DFT results

Ruddlesden-Popper Sr3Ti2O7 with 4 Ba for Sr in 2 formula units, lowest arrangement found, stress-free, space group Fmm2, the ideal Ruddlesden-Popper cell's axes a ≤ b, single domain at 0 K and fixed strain | DFT-PBEsol (remark: the same calculation in r2SCAN+rVV10 missed its lab check; functionals disagree on whether it's polar; seems to include a switch that may be irreversible; the cell is polar, so this may be a frozen ferroelectric's response) | large-signal permittivity along b over ±1 MV/cm: 209 | induced polarisation along the b axis at 1 MV/cm, in the stiffer sense: 7.84 μC cm⁻² | energy-storage density W at E = 1 MV/cm (E ∥ b, stiffer polarity): 3.29 J/cm³ | induced polarisation along the b axis at 1 MV/cm (softer polarity): 28.92 μC cm⁻² | dielectric energy density at 1 MV/cm applied in the more easily polarised sense of the b axis: 3.28 J/cm³
gas-phase reaction Ru(C2H5)Cp(CO)2 + Si(OH)(CH3)(OSiH3)2 → Ru(OSi(CH3)(OSiH3)2)Cp(CO)2 + C2H6, second reactant: a molecular model of a silanol beside a methyl; surface modeled: a low-k organosilicate | PW6B95-D3(BJ)//ωB97X-D3(BJ) (remark: not checked against measurements) | enthalpy of reaction at 298 K: -30.4 kJ/mol
RuAl (space group Pm-3m), 0.2 at.% excess Ru | r2SCAN + transition-state theory with r2SCAN vibrations (remark: this method missed its lab check on diffusion in compounds; uses lower magnetic states in which it wasn't relaxed; a lower path may exist) | -d ln D/d(1/k_BT) at 300 °C, D being the net-transport (not tracer) diffusivity of Ru: 4.08 eV | base-10 logarithm of the net-transport diffusion coefficient of ruthenium, as distinct from its tracer value, in cm²/s at 100 °C: -54.9 | base-10 logarithm of the net-transport diffusion coefficient of ruthenium, as distinct from its tracer value, in cm²/s at 300 °C: -35.7 | base-10 logarithm of the net-transport diffusion coefficient of ruthenium, as distinct from its tracer value, in cm²/s at 400 °C: -30.4 | pre-exponential term D_0 of Ru diffusion (net transport, not tracer): 1 cm²/s | activation volume ΔV* of the net-transport diffusion coefficient of Ru (not the tracer coefficient): 1.21 atomic volumes
AlN(0001) with θ(NH₂) = 0.75 and θ(NH₃) = 0.25 per top-layer Al atom, reaction N-H* + Hf(NEtMe)4 → N-Hf(NEtMe)3* + HNEtMe (Hf(NEtMe)4 = tetrakis(ethylmethylamido)hafnium), 1.00 nm² cell | HSE06-D3(BJ)//r2SCAN+rVV10 (remark: not checked against measurements; the polar slab has an unscreened field) | reaction energy from the separated reactants to the adsorbed products: -0.15 eV | ΔE_rxn (separated reactants → separated products): 0.18 eV | overall energy change from isolated reactants to isolated products (with annealing of the surface): -1.51 eV | reaction energy for desorption of the gaseous product: 0.33 eV
transition state of the gas-phase reaction Ru(tmm)(CO)2 + SiH3NHSiH3 → RuH(N(SiH3)2)(tmm)(CO)2, triplet path; second reactant: a molecular model of an imide bridge; surface modeled: silicon nitride; tmm: trimethylenemethane | ωB97X-D3(BJ) | H-N distance (breaking bond): 1.57 Å | Mayer bond order for the H-N bond being cleaved: 0.29 | length of the forming Ru–H bond: 1.65 Å | Mayer bond order of the forming Ru-H bond: 0.58 | length of the forming Ru–N bond: 2.12 Å | Mayer bond order of the forming Ru-N bond: 0.47
amorphous In-Zn oxide (In:Zn = 5:1), O atom (bonded to 4 In at 2.19 to 2.25 Å), defect-free, quenched sample 2 | LAK on r2SCAN geometries (remark: such values missed their lab check; a learned potential made the glass; the sign means little, as η is near 1) | ¹⁷O C_Q: 1.32 MHz
Mo(HCl)NCl3 adsorbed on Mo/N-terminated β-Mo2N(001) | r2SCAN+rVV10//rev-vdW-DF2 (remark: the same calculation in rev-vdW-DF2 missed its lab check; some starts fell apart, so it may be short-lived) | formation energy relative to Mo(s), HCl(g), NH₃(g) and H₂(g): -5.58 eV
F⁺ + B + 2e⁻ channel in the electron ionization of gas-phase BF | ωB97M-V//ωB97X-D3(BJ) (remark: not checked against measurements) | thermochemical reaction threshold ΔE(0 K): 25.31 eV